Calculated properties

## SnPbHf2O6 (Amm2)
DFT-LDA results
calculated smallest direct gap: 2.376 eV

## Sr2HfRuO6 (I4/m), uniaxially strained by +2.4% along [100]
DFT (PBEsol) results
volume: 13 Å³/atom